Crystal	Symmetry	System	Method	Atomic volume [Å³ per atom]
Mg2RuH6	Fm-3m, #225	-1% [111] uniaxial strain	MACE-MPA-0 (machine-learned potential)	8.1